Calculated properties

the gas-phase dissociative electron attachment e⁻ + Ru(allyl)I(CO)2 → Ru(allyl)(CO)2⁻ + I by PBE0-D3(BJ)//ωB97X-D3(BJ) (remark: not checked against measurements) => thermochemical threshold energy at 0 K 0.50 eV
the gas-phase dissociative ionization e⁻ + AlCl2(OSiH3) → AlCl(OSiH3)⁺ + Cl + 2 e⁻ by ωB97M-V//ωB97X-D3(BJ) (remark: not checked against measurements) => thermochemical threshold energy at 0 K 12.43 eV